{"compound": "amorphous InGaZnO4 with 6.9 OH per nm²", "system": "surface Zn atom (bonded to 4 O; 3.5 Å below the adsorbate-free surface's top heavy atom; one of 2 alike) beside reacted AlEt3 (split into C4H10Al (on O) and C2H5 (on Ga)), coverage 0.86 per nm²", "method": "r2SCAN ΔSCF on r2SCAN+rVV10 geometries", "remark": "its lab check passed, but had no case like this; one small patch, and a learned potential made the glass; the surface is metastable, as it has a lower form; its calibration, in a metal, may not carry over; other products may be lower", "binding energy E_b of the zinc 2p3/2 level with respect to the vacuum level of the surface without adsorbates (calibrated to one measured line) [eV]": 1026.08}